DFT results

Indium-site tin in InCu2BSe4 (space group I-4) was studied in r²SCAN with HSE06 band edges, where its transition level above valence band (+1/0) equals 1.14 eV, its transition level below conduction band (+1/0) equals 0.57 eV, its transition level above valence band (0/-1) equals 1.48 eV and its transition level below conduction band (0/-1) equals 0.24 eV.

Within r²SCAN+rVV10 with HSE06 band edges, germanium-site antimony in K4GeSe4 (space group P-43n) (Wyck. 6c, x/a = 0.25, y/b = 0.5, z/c = 0) is found to have an emission width at 300 K (electron capture at charge +1) of 0.47 eV.